First-principles data

sapphire (aluminum oxide), iron interstitial, charge +1, spin 3/2, about Ci symmetry, nucleus: Al with 6 O at 1.84 to 1.97 Å, 3.68 Å from the atom with the most spin, mean of 2 alike | DD-PBE0 on HSE06 geometries (remark: the isotropic part lacks core polarization) | ²⁷Al Fermi contact coupling A_iso 1.35 MHz | ²⁷Al dipolar hyperfine coupling b (A∥ = a_iso + 2b) 0.46 MHz
wurtzite aluminum nitride, substitutional carbon on the aluminum site, charge +2, spin 1/2, about Cs symmetry, nucleus: Al with 4 N at 1.87 to 1.90 Å, 1.9 Å from the atom with the most spin | DD-PBE0 on HSE06 geometries (remark: the isotropic part lacks core polarization) | ²⁷Al Fermi contact coupling A_iso -24.8 MHz | ²⁷Al dipolar hyperfine coupling b (A∥ = a_iso + 2b) 1.43 MHz